Computed values

Q: What does HSE06 on r2SCAN geometries give for an O atom (bonded to 1 In and 2 Ga at 1.80 to 2.11 Å) in a-In–Ga–Zn–O with cation ratio In:Ga:Zn = 1:2:1 (non-defective cell, melt-quench realization 3) (remark: such values missed their lab check; a learned potential made the glass)?
A: The electric quadrupole coupling constant C_Q of the O-17 nucleus is 4.91 MHz.

Q: What does HSE06 on r2SCAN geometries give for an O atom (bonded to 1 In and 3 Zn; 3.16 Å from the defect) at interstitial H (charge -1; as a hydroxyl; nearest metals Zn at 2.4 Å, Zn at 2.5 Å, Ga at 2.5 Å, Zn at 2.9 Å and Zn at 3.1 Å) in amorphous InGaZnO4 quenched at 270 K/ps (remark: such values missed their lab check; a learned potential made the glass; metals trap two of the electrons, and in HSE06 such forms are almost never as stable as charge +1; the sign means little, as η is near 1)?
A: The electric quadrupole coupling constant C_Q of the O-17 nucleus is -1.34 MHz.

Task: estimate the r2SCAN result for an O atom (bonded to 2 In and 1 Ga; 2.96 Å from the defect) at an O vacancy holding one H (charge +1; as H on metal; the missing O was bonded to 2 In and 1 Ga; nearest metals Ga at 1.8 Å, In at 2.6 Å, In at 2.6 Å, Ga at 2.9 Å and In at 3.6 Å) in amorphous In-Ga-O with In:Ga = 3:1 (remark: such values missed their lab check; a learned potential made the glass).
Answer: electric quadrupole coupling constant C_Q of the O-17 nucleus 3.73 MHz and EFG asymmetry parameter η 0.87

Q: What does LAK on r2SCAN geometries give for an O atom (bonded to 3 In and 1 Ga; 3.40 Å from the defect) at an O vacancy holding one H (charge +1; as H on metal; the missing O was bonded to 3 In and 1 Zn; nearest metals In at 1.9 Å, In at 2.2 Å, In at 2.3 Å, Ga at 3.5 Å and Zn at 3.5 Å) in a-In–Ga–Zn–O with cation ratio In:Ga:Zn = 2:1:1 (remark: such values missed their lab check; a learned potential made the glass; includes a lasting rearrangement of the glass)?
A: The electric quadrupole coupling constant C_Q of the O-17 nucleus is -2.42 MHz.

Task: estimate the r2SCAN result for an O atom (bonded to 4 Zn at 1.94 to 2.03 Å) in a-In–Ga–Zn–O with cation ratio In:Ga:Zn = 5:1:3 (non-defective cell, melt-quench realization 3) (remark: such values missed their lab check; a learned potential made the glass).
Answer: electric quadrupole coupling constant C_Q of the O-17 nucleus 3.21 MHz and EFG asymmetry parameter η 0.71

Task: estimate the r2SCAN with semicore states result for an O atom (bonded to 1 In, 1 Ga and 1 Zn at 1.90 to 2.08 Å) in amorphous In-Ga-Zn oxide (In:Ga:Zn = 2:1:2) (defect-free, quenched sample 1) (remark: such values missed their lab check; a learned potential made the glass).
Answer: electric quadrupole coupling constant C_Q of the O-17 nucleus 3.15 MHz

Task: estimate the HSE06 on r2SCAN geometries result for an O atom (bonded to 3 In and 1 Ga; 3.37 Å from the defect) at an O vacancy (charge +2; the missing O was bonded to 3 In and 1 Zn; nearest metals In at 2.4 Å, In at 2.4 Å, In at 2.5 Å, Zn at 2.5 Å and Zn at 3.2 Å) in a-In–Ga–Zn–O with cation ratio In:Ga:Zn = 4:1:1 (remark: such values missed their lab check; a learned potential made the glass).
Answer: electric quadrupole coupling constant C_Q of the O-17 nucleus 2.49 MHz

Task: estimate the r2SCAN result for an O atom (bonded to 2 In and 2 Zn; 2.53 Å from the defect) at an O vacancy holding one H (charge -1; as H on metal; the missing O was bonded to 3 In; nearest metals In at 1.4 Å, In at 2.1 Å, In at 2.3 Å, Zn at 2.9 Å and Zn at 3.3 Å) in amorphous In-Ga-Zn oxide (In:Ga:Zn = 4:2:3) (remark: such values missed their lab check; a learned potential made the glass; it may ionize in a larger cell; metals trap two of the electrons, and in HSE06 such forms are almost never as stable as charge +1).
Answer: electric quadrupole coupling constant C_Q of the O-17 nucleus 2.51 MHz and EFG asymmetry parameter η 0.32

Q: What does LAK on r2SCAN geometries give for an O atom (bonded to 4 Zn; 2.90 Å from the defect) at an O vacancy holding one H (charge -1; as H on metal; the missing O was bonded to 2 In and 2 Zn; nearest metals Zn at 1.8 Å, In at 2.0 Å, Zn at 2.3 Å, In at 2.7 Å and In at 3.7 Å) in amorphous In-Ga-Zn oxide (In:Ga:Zn = 5:1:6) (remark: such values missed their lab check; a learned potential made the glass; it may ionize in a larger cell; metals trap two of the electrons, and in HSE06 such forms are almost never as stable as charge +1; the sign means little, as η is near 1)?
A: The electric quadrupole coupling constant C_Q of the O-17 nucleus is 2.30 MHz.

Q: What does HSE06 on r2SCAN geometries give for an O atom (bonded to 2 In and 2 Zn; 3.34 Å from the defect) at an O vacancy (charge 0; the missing O was bonded to 2 In and 2 Zn; nearest metals Zn at 1.6 Å, In at 2.0 Å, Zn at 2.1 Å, In at 2.3 Å and Zn at 3.4 Å) in amorphous In-Zn-O with In:Zn = 1:1 (remark: such values missed their lab check; a learned potential made the glass; it may ionize in a larger cell)?
A: The electric quadrupole coupling constant C_Q of the O-17 nucleus is 2.03 MHz.

Q: What does HSE06 on r2SCAN geometries give for an O atom (bonded to 3 In and 1 Zn; 3.90 Å from the defect) at an O vacancy (charge +2; the missing O was bonded to 2 In and 2 Zn; nearest metals Zn at 1.9 Å, In at 2.2 Å, In at 2.3 Å, Zn at 2.5 Å and In at 3.6 Å) in a-In–Ga–Zn–O with cation ratio In:Ga:Zn = 3:1:2 (remark: such values missed their lab check; a learned potential made the glass)?
A: The electric quadrupole coupling constant C_Q of the O-17 nucleus is -2.76 MHz.

Q: What does r2SCAN give for an O atom (bonded to 3 In and 1 Ga; 2.88 Å from the defect) at interstitial H (charge -1; as H on metal; nearest metals In at 1.8 Å, Ga at 1.8 Å, In at 3.1 Å, Ga at 3.1 Å and In at 3.4 Å) in a-In–Ga–Zn–O with cation ratio In:Ga:Zn = 3:1:1 (remark: such values missed their lab check; a learned potential made the glass; usually not the lowest form at this charge)?
A: The electric quadrupole coupling constant C_Q of the O-17 nucleus is -2.10 MHz and the EFG asymmetry parameter η is 0.84.

Task: estimate the LAK on r2SCAN geometries result for an O atom (bonded to 3 In; to 4 In without the defect; 2.69 Å from the defect) at an O vacancy holding one H (charge -1; as H on metal; the missing O was bonded to 3 In; nearest metals In at 1.6 Å, In at 2.1 Å, Ga at 3.1 Å, In at 3.5 Å and In at 3.6 Å) in amorphous In-Ga-O with In:Ga = 1:1 (remark: such values missed their lab check; a learned potential made the glass; it may ionize in a larger cell; metals trap two of the electrons, and in HSE06 such forms are almost never as stable as charge +1).
Answer: electric quadrupole coupling constant C_Q of the O-17 nucleus 4.25 MHz

Q: What does HSE06 on r2SCAN geometries give for an O atom (bonded to 1 In, 1 Ga and 1 Zn; 1.85 Å from the defect) at interstitial H (charge -1; as a hydroxyl; nearest metals Zn at 2.5 Å, In at 2.7 Å, Ga at 2.8 Å, In at 2.8 Å and In at 3.0 Å) in amorphous In-Ga-Zn oxide (In:Ga:Zn = 1:3:2) (remark: such values missed their lab check; a learned potential made the glass; metals trap two of the electrons, and in HSE06 such forms are almost never as stable as charge +1; includes a lasting rearrangement of the glass)?
A: The electric quadrupole coupling constant C_Q of the O-17 nucleus is 3.63 MHz.

Task: estimate the HSE06 on r2SCAN geometries result for an O atom (bonded to 1 In and 2 Ga; to 1 In, 2 Ga and 1 Zn without the defect; 3.49 Å from the defect) at an O vacancy (charge +2; the missing O was bonded to 1 Ga and 3 Zn; nearest metals Ga at 2.1 Å, Zn at 2.4 Å, Zn at 2.4 Å, Zn at 2.6 Å and Zn at 2.9 Å) in a-In–Ga–Zn–O with cation ratio In:Ga:Zn = 1:3:6 (remark: such values missed their lab check; a learned potential made the glass; includes a lasting rearrangement of the glass).
Answer: electric quadrupole coupling constant C_Q of the O-17 nucleus 5.37 MHz

Task: estimate the r2SCAN with semicore states result for an O atom (bonded to 3 In and 1 Zn at 2.03 to 2.16 Å) in amorphous In-Zn-O with In:Zn = 2:1 (non-defective cell, melt-quench realization 1) (remark: such values missed their lab check; a learned potential made the glass; the sign means little, as η is near 1).
Answer: electric quadrupole coupling constant C_Q of the O-17 nucleus 2.99 MHz

Task: estimate the HSE06 on r2SCAN geometries result for an O atom (bonded to 1 In, 1 Ga and 2 Zn at 1.91 to 2.34 Å) in a-In–Ga–Zn–O with cation ratio In:Ga:Zn = 2:2:1 (non-defective cell, melt-quench realization 5) (remark: such values missed their lab check; a learned potential made the glass).
Answer: electric quadrupole coupling constant C_Q of the O-17 nucleus -1.99 MHz

Task: estimate the LAK on r2SCAN geometries result for an O atom (bonded to 1 In and 3 Zn; 3.82 Å from the defect) at an O vacancy holding one H (charge +1; as H on metal; the missing O was bonded to 1 In and 3 Zn; nearest metals Zn at 1.9 Å, Zn at 2.0 Å, In at 2.4 Å, Zn at 2.8 Å and Zn at 3.1 Å) in amorphous In-Zn oxide (In:Zn = 1:5) (remark: such values missed their lab check; a learned potential made the glass).
Answer: electric quadrupole coupling constant C_Q of the O-17 nucleus -2.52 MHz

Task: estimate the HSE06 on r2SCAN geometries result for an O atom (bonded to 4 In; 2.99 Å from the defect) at an O vacancy (charge 0; the missing O was bonded to 3 In and 1 Zn; nearest metals In at 1.8 Å, Zn at 2.4 Å, In at 2.6 Å, In at 2.7 Å and In at 3.0 Å) in amorphous In-Zn-O with In:Zn = 5:1 (remark: such values missed their lab check; a learned potential made the glass; it may ionize in a larger cell).
Answer: electric quadrupole coupling constant C_Q of the O-17 nucleus -3.51 MHz

Task: estimate the r2SCAN with semicore states result for an O atom (bonded to 1 Ga and 3 Zn at 1.87 to 2.01 Å) in a-In–Ga–Zn–O with cation ratio In:Ga:Zn = 1:1:4 (non-defective cell, melt-quench realization 1) (remark: such values missed their lab check; a learned potential made the glass).
Answer: electric quadrupole coupling constant C_Q of the O-17 nucleus 2.43 MHz

Q: What does LAK on r2SCAN geometries give for an O atom (bonded to 3 In; 2.45 Å from the defect) at an O vacancy holding one H (charge -1; as H on metal; the missing O was bonded to 4 In; nearest metals In at 2.2 Å, In at 2.4 Å, In at 2.5 Å, In at 2.6 Å and In at 2.6 Å) in amorphous In-Ga-Zn oxide (In:Ga:Zn = 10:1:1) (remark: such values missed their lab check; a learned potential made the glass; it may ionize in a larger cell; metals trap two of the electrons, and in HSE06 such forms are almost never as stable as charge +1)?
A: The electric quadrupole coupling constant C_Q of the O-17 nucleus is 3.71 MHz.

Q: What does HSE06 on r2SCAN geometries give for an O atom (bonded to 3 Ga; 2.43 Å from the defect) at an O vacancy holding two H (charge 0; as two H on metals; the missing O was bonded to 4 Ga; nearest metals Ga at 1.8 Å, Ga at 2.1 Å, Ga at 2.2 Å, Ga at 2.3 Å and Ga at 3.2 Å) in Ga2O3 (amorphous) (remark: such values missed their lab check; a learned potential made the glass)?
A: The electric quadrupole coupling constant C_Q of the O-17 nucleus is 7.63 MHz.

Task: estimate the r2SCAN with semicore states result for an O atom (bonded to 4 In at 2.14 to 2.27 Å) in In2O3 (amorphous) (non-defective cell, melt-quench realization 2) (remark: such values missed their lab check; a learned potential made the glass).
Answer: electric quadrupole coupling constant C_Q of the O-17 nucleus -2.20 MHz

Q: What does HSE06 on r2SCAN geometries give for an O atom (bonded to 1 In and 2 Zn; to 2 In and 2 Zn without the defect; 1.74 Å from the defect) at an O vacancy (charge +2; the missing O was bonded to 1 In and 3 Zn; nearest metals Zn at 1.7 Å, In at 2.0 Å, Zn at 2.6 Å, Zn at 3.1 Å and Zn at 3.2 Å) in amorphous In-Zn-O with In:Zn = 1:3 (remark: such values missed their lab check; a learned potential made the glass)?
A: The electric quadrupole coupling constant C_Q of the O-17 nucleus is 5.01 MHz.